We ran r2SCAN+rVV10 on the reaction Ru(tmm)(CO)3 → Ru(tmm)(CO)2* + CO* (Ru(tmm)(CO)3 = tricarbonyl(trimethylenemethane)ruthenium) at a full inhibitor layer of bis(dimethylamino)dimethylsilane (bound by SiMe2(NMe2)2 → SiC6H17N2* + ½ H2; 1.2 per nm²), less one molecule per cell, on bare Pt(111) (1.67 nm² cell) and found that its Bader partial charge on the reacting Ru atom in the transition-state structure is 0.69 e and its Bader partial charge on the reacting C atom in the transition-state structure is 1.04 e. When the reaction Ta(NMe2)5 → C10H29N5Ta* + H* (by C-H scission; Ta(NMe2)5 = pentakis(dimethylamido)tantalum) at a full inhibitor layer of aniline (bound by aniline → C6H6N* + ½ H2; 1.9 per nm²), less one molecule per cell, on bare (0001) face of ruthenium (in-plane cell area 1.57 nm²) is calculated with r2SCAN+rVV10, the Bader partial charge on the reacting Ru atom in the transition-state structure is 0.03 e, the Bader partial charge on the reacting C atom in the transition-state structure is 0.42 e and the Bader partial charge on the reacting H atom in the transition-state structure is -0.16 e. When the reaction Ru(tmm)(CO)3 → Ru(tmm)(CO)2* + CO* (Ru(tmm)(CO)3 = tricarbonyl(trimethylenemethane)ruthenium) at a full inhibitor layer of 1,3-dimethylimidazol-2-ylidene (bound by IMe → C5H7N2* + ½ H2; 3.4 per nm²), less one molecule per cell, on bare (111) face of copper (in-plane cell area 1.48 nm²) is calculated with r2SCAN+rVV10 (remark: the inhibitors move aside, over an unknown barrier), the Bader partial charge on the reacting Ru atom in the transition-state structure is 0.70 e and the Bader partial charge on the reacting C atom in the transition-state structure is 0.68 e. We ran r2SCAN+rVV10 on the etch step *AlCl + *Cl → AlCl2(g) (the Al is an adatom, and takes Cl from the terrace) on (110) surface of RuAl with 6.0 terrace Cl per nm² (1.00 nm² slab cell) (remark: its electronic state is in doubt; r2SCAN+rVV10's magnetism here may be an artefact) and found that its net Bader charge on the reacting Ru atom at the saddle point is -1.36 e and its net Bader charge on the reacting Cl atom at the saddle point is -0.69 e. When the reaction Ru(C5H5)* + H2 → RuH* + CpH on amorphous SiO2 with 4.1 OH per nm², carrying the product of O-H* + RuCp2 → O-Ru(C5H5)* + CpH (in-plane cell area 1.45 nm²) is calculated with r2SCAN+rVV10 (remark: a structure isn't fully relaxed; one patch of a glass that a learned potential made; the precursor's own reaction is doubtful; the slab has a lower form), the Bader partial charge on the reacting Ru atom in the transition-state structure is 0.91 e. We ran r2SCAN+rVV10 on the reaction Ru(CO)3(dmbd·H)* + H2 → RuH(CO)3* + dmbd·H2 on amorphous Ta2O5 with 4.7 OH per nm², carrying the product of O-H* + Ru(dmbd)(CO)3 → O-Ru(CO)3(dmbd·H)* (1.27 nm² cell) (remark: one patch of a glass that a learned potential made; the precursor's own reaction is doubtful; the slab has a lower form) and found that its Bader partial charge on the reacting Ru atom in the transition-state structure is 1.06 e and its Bader partial charge on the reacting C atom in the transition-state structure is -0.23 e. We ran r2SCAN+rVV10 on the reaction Ru(tmm)(CO)3 → C7H5O3Ru* + H* (by C-H scission; Ru(tmm)(CO)3 = tricarbonyl(trimethylenemethane)ruthenium) on disordered RuO2 layer on Ru(0001), with 3.8 OH per nm² (a model of ruthenium's native oxide) (in-plane cell area 1.57 nm²) (remark: one patch of a glass that a learned potential made) and found that its Bader partial charge on the reacting Ru atom in the transition-state structure is 1.37 e, its Bader partial charge on the reacting O atom in the transition-state structure is -1.11 e, its Bader partial charge on the reacting C atom in the transition-state structure is -0.43 e and its Bader partial charge on the reacting H atom in the transition-state structure is 0.48 e. We ran r2SCAN+rVV10 on the reaction Ru(dmbd)(CO)2* + H2 → Ru(dmbd)(CO)(H2)* + CO (with the co-reactant's H-H bond parted) on amorphous Si3N4 with 4.3 NH2 and 4.3 NH per nm², carrying the product of Ru(dmbd)(CO)3 → Ru(dmbd)(CO)2* + CO (in-plane cell area 1.16 nm²) (remark: one patch of a glass that a learned potential made; the slab has a lower form) and found that its Bader partial charge on the reacting Ru atom in the transition-state structure is 0.77 e and its Bader partial charge on the reacting C atom in the transition-state structure is 1.08 e. When the reaction Ru(dmbd)(CO)3 → Ru(dmbd)(CO)2* + CO* (Ru(dmbd)(CO)3 = tricarbonyl(2,3-dimethylbutadiene)ruthenium) on bare (110) face of molybdenum (in-plane cell area 1.12 nm²) is calculated with r2SCAN+rVV10, the Bader partial charge on the reacting Ru atom in the transition-state structure is 0.57 e and the Bader partial charge on the reacting C atom in the transition-state structure is 0.20 e. When the reaction Ru(dmbd)(CO)2* + H2 → Ru(dmbd)(CO)(H2)* + CO on a-TiO2 (OH coverage 4.1 nm⁻²) after Ru(dmbd)(CO)3(g) → Ru(dmbd)(CO)2(ads) + CO(g) (in-plane cell area 1.46 nm²) is calculated with r2SCAN+rVV10 (remark: one patch of a glass that a learned potential made), the Bader partial charge on the reacting Ru atom in the transition-state structure is 0.78 e and the Bader partial charge on the reacting C atom in the transition-state structure is 1.20 e.